silver sulfide (Ag₂S) (space group Ama2) by r2SCAN => closest Ag–S contact distance 2.40 Å
CaLa₅S₆ (space group C2/m) by r2SCAN+rVV10 => ρλ along the worst axis 20.3 ×10⁻¹⁶ Ω m²
LaNiRhSi2 (space group P4/nmm) by r2SCAN (remark: metallic, and in good metals electrons carry most of the heat) => Pugh's ductility index (B/G) 1.66, longitudinal speed of sound 5.94 km s⁻¹, transverse sound velocity 3.43 km s⁻¹, mean sound speed 3.81 km s⁻¹, T_Debye 444 K, lower limit of lattice thermal conductivity 1.1 W/m·K
Cr2FeNi (space group Pmmm) by r2SCAN => Fe magnetic moment 2.98 μB, Ni magnetic moment 0.63 μB
ScRh₃Si₇ (space group R-3c) by r2SCAN => Sc-3d N(EF) per eV per Sc atom 0.18, Rh-4d N(EF) per eV per Rh atom 0.11, Si-3p N(EF) per eV per Si atom 0.081
Ca₂P (space group Fm-3m) by r2SCAN+rVV10 (remark: metallic, and in good metals electrons carry most of the heat) => Pugh's ductility index (B/G) 1.60, longitudinal speed of sound 6.21 km s⁻¹, transverse sound velocity 3.63 km s⁻¹, mean sound speed 4.03 km s⁻¹, T_Debye 404 K, lower limit of lattice thermal conductivity 0.85 W/m·K
RaAl2As2O7 (space group R32) by r2SCAN => electronic band gap at the r2SCAN level without SOC 4.90 eV
molybdenum sesquisulfide (Mo₂S₃) (space group P2₁/m) by r2SCAN => magnetization M 0.0 μ_B/atom
Zn3(HPO4)(SeO3)2·H2O (space group P-1) by r2SCAN => density-of-states mass of conduction electrons 4.2 m_0, effective density of states for electrons at T = 300 K 2.1e+20 cm⁻³, splitting between the lowest and second-lowest conduction bands 0.07 eV, hole eff. mass 2.7 m_0, hole DOS mass mdh 3.6 m_0, 300 K effective density of valence-band states NV 1.7e+20 cm⁻³
FrRbAg₂Po₂ (space group P-3m1) by HSE06 => computed energy gap 0.4 eV
Ti3CAs (space group Cmcm) by r2SCAN => ε2^inter(0.5 eV) 41, ε2^inter(0.75 eV) 39, ε2^inter(1 eV) 33, ε2^inter(1.25 eV) 30, ε2^inter(1.5 eV) 26, ε2^inter(2 eV) 18
lithium peroxide (Li₂O₂) (space group Pnma) by r2SCAN shifted to the HSE06 gap => RI at 589 nm (along a) 1.51, index of refraction along b at a wavelength of 589 nm 1.88, refractive index along the c axis at 589 nm 1.51